Simulation summary

With GGA-PBEsol, we obtain for Mg and Hf co-doped wurtzite AlN (8.33% and 8.33% of cation sites, respectively) ((0001) film at -1% biaxial strain, one quasi-random Al40Mg4Hf4N48 cell) (remark: not checked against measurements) a longitudinal sound speed along c at open circuit of 9.07 km/s.